ordered LaZn0.5Hg0.5HfAs3 in Pm by DFT-r2SCAN => average distance d_avg from Zn to the 6 nearest atoms 2.719 Å, average distance d_avg from Hg to the 6 nearest atoms 2.750 Å
MgSe in P42/mnm, +1.6% biaxial strain in the (100) plane, other dimensions held by r2SCAN+D3(BJ) => total energy per atom referenced to zero strain 4.520 meV atom⁻¹, average in-plane normal stress (+ tensile, − compressive) 1.649 GPa
Mg4GeS2O3 in Cm by DFT-PBEsol => cell volume per atom 15 A^3/atom
HfTa3Pd2Sb6 in Fmm2 by r2SCAN+SOC => cell volume per atom 21 A^3/atom
ZrPdCuSn in F-43m by DFT-HSE06 => computed bandgap 0.0 eV
LiRhSe2 in R-3m by DFT-PBEsol => enthalpy of formation -0.7 eV atom⁻¹
Ca4MgTe4S in Immm by revTPSS (remark: doubtful: it includes the strain energy of another functional's geometry) => enthalpy of formation -1.6 eV atom⁻¹
Ba2SrSeO6 in Fm-3m by mTASK => computed smallest direct gap 4.504 eV
Sc3GeTe2 in Immm, on the lattice of Sc3SiTe2 by DFT-r2SCAN => mean density of states in a window of roughly ±0.2 eV centred on E_F 0.398 states/eV per atom
ordered In0.25Ga0.25Al0.5Sb in Amm2 by PET-OMAD-S (machine-learned potential) => B_0 49 GPa
CrTiSiC3 in P3m1 by DFT-HSE06 => B_0 189 GPa
ordered In0.5Al0.5Sb in P4/mmm by DFT-HSE06 (remark: doubtful) => mean carrier speed at the Fermi energy 10.31 10⁵ m/s
ordered Sn0.75Ge0.25Te in Pm by r2SCAN+rVV10 => enthalpy of formation -0.2 eV atom⁻¹
MgZn4S3Se2 in R3m by r2SCAN+D3(BJ)-ATM => computed smallest direct gap 2.121 eV
epsilon-Ag3Sn in Pmmn, +2% biaxial strain in the (001) plane by MACE-MPA-0 (machine-learned potential) (remark: without LO-TO splitting) => top zone-centre optical mode 126 cm-1
CsO4Br in F-43m by DFT-HSE06 => density 3.227 g/cm³, mean nearest-neighbour (NN) spacing 1.926 Å, unit-cell parameter a 8.290 Å, average Br-site bond length (4 nearest neighbors) 1.617 Å
CaAl2S4 in I422 by revTPSS (remark: doubtful) => direction-averaged hole mass m_h (harmonic mean) 1.115 m_0
hexagonal Ga2S3, +1% biaxial strain in the (11-20) plane by DFT-HSE06 => computed smallest direct gap 2.909 eV; vs experiment: unstrained Ga2S3 (Cc): band gap 2.8 eV
Ga3AlPAs3 in Amm2, +1.5% biaxial strain in the (001) plane by DFT-r2SCAN => lowest q = 0 optical phonon frequency ν_opt (minus sign if imaginary) 67.25 cm-1
Ca2PbBr6 in C2/m by r2SCAN+rVV10 => unit-cell parameter a 17.56 Å, b-axis lattice constant 4.281 Å, unit cell dimension c 8.015 Å, density 4.251 g/cm³, mean nearest-neighbour (NN) spacing 2.912 Å, conventional-cell β 96.21 deg
CaSr2Br6 in R-3m by DFT (LDA) => cell volume per atom 32 A^3/atom
WCoCuAl in P4mm by DFT-PBEsol (remark: without LO-TO splitting) => top zone-centre optical mode 374 cm-1
SrLaAgSn in F-43m by DFT-HSE06 => elastic constant C44 27.30 GPa, ν_VRH 0.265, polycrystalline longitudinal sound velocity 3.538 km s⁻¹, transverse acoustic velocity v_T in polycrystalline form 2.001 km s⁻¹, Debye temperature from elastic constants 212.1 K
LaRhNiZn in R3m by DFT-PBEsol => Debye temperature from elastic constants 247.7 K